First-principles data

LDA predicts that Zr2Si2TeSe (P4mm, #99) (-1% equibiaxial strain in (110)) has an electronic DOS in a window of about ±0.2 eV centered on the Fermi energy of 0.142 states/eV per atom. GGA-PBEsol predicts that Cu8Ag (I4/mmm, #139) (+1.6% equibiaxial strain in (001)) (remark: doubtful: the k-mesh, or the interpolation on it, may be too coarse) has an electronic DOS in a window of about ±0.2 eV centered on the Fermi energy of 0.300 states/eV per atom. HSE06+D3(BJ) predicts that Pt2S3Te (P3m1, #156) (remark: doubtful: it relaxed to a cell whose proportions differ from the given one's by over 8%) has an electronic DOS in a window of about ±0.2 eV centered on the Fermi energy of 0.090 states/eV per atom. rVV10 predicts that Ir7In (Fm-3m) (remark: doubtful) has an electronic DOS in a window of about ±0.2 eV centered on the Fermi energy of 0.860 states/eV per atom. HSE06 predicts that NbTi (Fd-3m, #227) has an electronic DOS in a window of about ±0.2 eV centered on the Fermi energy of 1.506 states/eV per atom and a mean carrier speed at the Fermi energy of 3.688 10⁵ m/s. r²SCAN gives Nb2Hf2CN3 (P4mm, #99) an electronic DOS in a window of about ±0.2 eV centered on the Fermi energy of 0.328 states/eV per atom. HSE12 gives CuLaCa (Cmcm, #63) an electronic DOS in a window of about ±0.2 eV centered on the Fermi energy of 0.618 states/eV per atom. r²SCAN predicts that Pd2Zr (Fddd, #70) has an electronic DOS in a window of about ±0.2 eV centered on the Fermi energy of 0.327 states/eV per atom, an orientationally averaged unscreened plasma frequency of 2.805 eV and a (ρλ)_avg over directions of 31.25 10⁻¹⁶ Ω m². r²SCAN gives Al2TiHf (P4/mmm, #123) an electronic DOS in a window of about ±0.2 eV centered on the Fermi energy of 0.718 states/eV per atom and a mean carrier speed at the Fermi energy of 4.581 10⁵ m/s. GGA-PBEsol gives ZnPdAu2 (P4/mmm, #123) an electronic DOS in a window of about ±0.2 eV centered on the Fermi energy of 0.318 states/eV per atom, a polycrystalline shear modulus in the Voigt-Reuss-Hill approximation of 34.93 GPa, a Young's modulus (Voigt–Reuss–Hill average) of 98.01 GPa, a C11 of 192.5 GPa, a C12 of 148.2 GPa and a C13 of 162.6 GPa. LDA predicts that MgRuPdIn (F-43m) has an electronic DOS in a window of about ±0.2 eV centered on the Fermi energy of 0.404 states/eV per atom and a mean carrier speed at the Fermi energy of 5.679 10⁵ m/s. WC predicts that Sc2RuNi (P4/mmm) (at 20 GPa) (remark: doubtful) has an electronic DOS in a window of about ±0.2 eV centered on the Fermi energy of 0.396 states/eV per atom and a mean carrier speed at the Fermi energy of 4.057 10⁵ m/s. GAM gives Al2CuPd (Fm-3m, #225) an electronic DOS in a window of about ±0.2 eV centered on the Fermi energy of 0.210 states/eV per atom, a mean carrier speed at the Fermi energy of 11.83 10⁵ m/s, an orientationally averaged unscreened plasma frequency of 7.396 eV and a (ρλ)_avg over directions of 10.54 10⁻¹⁶ Ω m². HSE12s predicts that NiIrW2 (Pmm2, #25) (under uniaxial strain of +1.5% in the [100] direction) has an electronic DOS in a window of about ±0.2 eV centered on the Fermi energy of 0.493 states/eV per atom, a mean carrier speed at the Fermi energy of 5.369 10⁵ m/s, a strain energy of 4.459 meV per atom and a σ_uniaxial (tensile > 0) of 6.794 GPa. HSE06 predicts that SnHf2 (Cmmm, #65) (+2% equibiaxial strain in (100)) has an electronic DOS in a window of about ±0.2 eV centered on the Fermi energy of 0.543 states/eV per atom, a strain energy of 7.031 meV per atom and an average in-plane stress (tensile positive) of 2.596 GPa. HSE06+D3(BJ) predicts that 2H-NbS2 (P6_3/mmc, #194) (+1.2% equibiaxial strain in (0001)) has an electronic DOS in a window of about ±0.2 eV centered on the Fermi energy of 0.747 states/eV per atom, a strain energy of 4.619 meV per atom and an average in-plane stress (tensile positive) of 3.148 GPa.